Calculated properties

| compound | system | method | remark | reactive adsorption energy from the gas (negative if exothermic) [eV] |
|---|---|---|---|---|
| HF adsorbate on hydroxylated monoclinic ZrO2(-111) with surface densities of 2.3 nm⁻² terminal OH, 2.3 nm⁻² bridging OH and 2.3 nm⁻² H2O | coverage 0.75 per nm², reacted: split into F (on Zr) and H (on O), 1 F-H bond opened | HSE06-D3//r2SCAN+rVV10 | not checked against measurements; other products may be lower | -1.65 |